First-principles data

| Compound | Space group | Case | Method | Remark | Result |
|---|---|---|---|---|---|
| bare Ru(0001) | - | reaction Hf(NMe2)4 → C8H23HfN4* + H* (by C-H scission; Hf(NMe2)4 = tetrakis(dimethylamido)hafnium) at a full inhibitor layer of pyridine (bound by pyridine → pyridine*; 2.5 per nm²), less one molecule per cell,, 1.57 nm² cell, gas at 10 Pa | transition-state theory on r2SCAN+rVV10 | not checked against measurements; other bonds change too; the inhibitors move aside, over an unknown barrier; with estimated vibrations | log10(A / s⁻¹) for the reaction from the adsorbed state at 250 °C 8.6; base-10 logarithm of the unimolecular rate constant from the adsorbed state in s⁻¹ at 250 °C 9.5; log10 of the back-reaction rate constant in s⁻¹ at 250 °C 8.2; log10 of the fraction of impinging molecules that react at 250 °C 0.0 |
| cubic boron monoarsenide | - | V_As-V_B associate, in its lowest form at each charge | HSE06 | a charge isn't stable at this strain; not checked against measurements | charge transition level ε(+1/0) relative to the VBM at -2% biaxial strain in the (001) plane, most favorable defect orientation -0.209 eV; (+1/0) charge transition level above the VBM at -1% strain under uniaxial stress along [110], most favorable defect orientation -0.034 eV |
| Pb₂Y | Cmcm, no. 63 | r2SCAN structure, axes c < a < b | r²SCAN | - | product of bulk resistivity and electron mean free path for current along a, with constant mean free path 17.1 ×10⁻¹⁶ Ω m²; ρλ along the b axis at constant λ 19.4 ×10⁻¹⁶ Ω m²; ρλ along the c axis at constant λ 11.5 ×10⁻¹⁶ Ω m²; ρ·λ (constant-MFP model, with ρ taken as 3/Tr σ) 15.2 ×10⁻¹⁶ Ω m² |
| ordered Sc₀.₁₂₅Al₀.₈₇₅N | Cm, no. 8 | point defect La_Al, an ordered alloy, on the 2a site with 4 N neighbours at a mean 1.91 Å | r2SCAN with HSE06 band edges | - | q_max (stable charge states) 1 e |
| w-Ga₀.₇₅Sc₀.₂₅N with 12.5% O on the anion sublattice and 4.17% compensating vacancies on the cation sublattice | - | stress-free, one quasi-random Ga34Sc12N42O6 cell | r²SCAN | not checked against measurements | kt2 (electromechanical coupling) 7.0 % |
| Cu (111), bare | - | reaction Ru(EtCp)2 → C14H17Ru* + H* (by C-H scission; Ru(EtCp)2 = bis(ethylcyclopentadienyl)ruthenium) at a full inhibitor layer of 3-hexyne (bound by hexyne → C6H9* + ½ H2; 2.7 per nm²), less one molecule per cell,, 1.48 nm² cell | r2SCAN+rVV10 | the inhibitors move aside, over an unknown barrier | Bader partial charge on the reacting Cu atom in the transition-state structure 0.20 e; Bader partial charge on the reacting C atom in the transition-state structure -0.28 e; Bader partial charge on the reacting H atom in the transition-state structure -0.10 e |
| amorphous In-Ga-Zn oxide (In:Ga:Zn = 5:1:6) | - | O atom (neighbours Zn at 1.88 Å (which has 4 O), Zn at 1.92 Å (4 O), In at 2.11 Å (6 O); 3.79 Å from the defect) at an O vacancy holding one H (charge -1; as H on metal; the missing O was bonded to 2 In and 2 Zn; nearest metals Zn at 1.9 Å, In at 2.1 Å, In at 2.1 Å, Zn at 2.5 Å and In at 3.2 Å) | HSE06 ΔSCF on r2SCAN geometries | not checked against measurements; a learned potential made the glass; it may ionize in a larger cell; metals trap two of the electrons, and in HSE06 such forms are almost never as stable as charge +1; without the cell's charged background, about 0.2 eV higher per unit of positive charge | O 1s chemical shift in binding energy, referenced to the average of all O sites in the defect-free film -0.43 eV |
| isolated Sb atom on substrate-free 1H-MoS₂ single layer with a same-side S vacancy pair on nearest-neighbour sites of the upper face | - | - | rev-vdW-DF2 on r2SCAN+rVV10 geometries | not checked against measurements | ΔE‡ for downward passage through the sheet, relative to the landing site on the upper face 6.29 eV; permeation barrier through the sheet from the lower side, relative to the adsorption site where the atom lands 3.67 eV |
| the gas-phase reaction HfCp2(OEt)2 → HfCp2(OEt) + OEt | - | - | CCSD(T)//PBE0-D3(BJ) | not checked against measurements | bond dissociation energy at 298 K (as an enthalpy) 434.0 kJ/mol |
| SiHF* decomposition to SiF* + H* on the Si termination of C49-TiSi₂(021) in the a < c < b cell setting | - | - | harmonic transition-state theory on r2SCAN+rVV10//rev-vdW-DF2 | the same calculation in rev-vdW-DF2 missed its lab check on barriers | base-10 logarithm of the forward reaction rate constant in s⁻¹ at 200 °C 10.1; base-10 logarithm of the forward reaction rate constant in s⁻¹ at 300 °C 10.6; base-10 logarithm of the forward reaction rate constant in s⁻¹ at 400 °C 11.0; log₁₀(k_−1/s⁻¹), reverse step, per site with θ = 1 for each reacting adsorbate, T = 300 °C 5.8 |
| CH₃NHCH₂ on Ni(111) | - | - | RPBE//rev-vdW-DF2 | the same calculation in rev-vdW-DF2 missed its lab check | ΔE_form with CH₄, NH₃ and H₂ gases as the energy reference 2.61 eV |
| dissociation of adsorbed CH₃CH₂CH₂CH₃ into adsorbed CH₃CH₂CH₂CH₂ and H on the Al/Sc-terminated Al₃Sc(111) surface | - | - | RPBE//rev-vdW-DF2 | not checked against measurements | reaction energy at infinite separation of the adsorbed species 0.36 eV |
| nickel monosilicide | Pnma, no. 62 | MnP-type structure, axes b < a < c, in tension along [100], other stresses relaxed | r²SCAN | - | stiffness of the softest long-wavelength acoustic mode at a tensile strain of 3.8% 21.9 GPa |
| amorphous InGaZnO4 | - | Zn atom (bonded to 4 O; 3.97 Å from the defect) at interstitial H (charge -1; as a hydroxyl; nearest metals Zn at 2.5 Å, Ga at 2.6 Å, Ga at 2.6 Å, Zn at 2.7 Å and In at 3.0 Å) | LAK on r2SCAN geometries | such values missed their lab check; a learned potential made the glass; it may ionize in a larger cell; metals trap two of the electrons, and in HSE06 such forms are almost never as stable as charge +1; includes a lasting rearrangement of the glass | nuclear quadrupole coupling constant C_Q of ⁶⁷Zn 19.7 MHz |
| dissociative electron capture by gaseous TeOF₄ to give TeF₄ + O⁻ | - | - | B2GP-PLYP-D3(BJ)//ωB97X-D3(BJ) | not checked against measurements | thermochemical threshold at 0 K 0.31 eV |
| α-cristobalite SiO2(101) with 4.9 single silanols per nm² | - | etch step (*O)SiF3 + CH2F2(g) → *OCH2F + SiF4(g) (CH2F2 breaking the last Si-O back bond; once the site has reacted with 2 HF), 1.63 nm² cell | transition-state theory on HSE06-D3(BJ)//r2SCAN+rVV10 | r2SCAN+rVV10 missed its lab check on barriers | log10(r/s⁻¹) for barrier crossing per vacant site from the gas at 1 Torr and 25 °C -40.4; log10(r/s⁻¹) for barrier crossing per vacant site from the gas at 1 Torr and 250 °C -23.1; log10(r/s⁻¹) for barrier crossing per vacant site from the gas at 1 Torr and 600 °C -13.7; log10(k/s⁻¹) for barrier crossing from the adsorbed state at 25 °C -34.9; log10(k/s⁻¹) for barrier crossing from the adsorbed state at 250 °C -15.6; log10(k/s⁻¹) for barrier crossing from the adsorbed state at 600 °C -5.3 |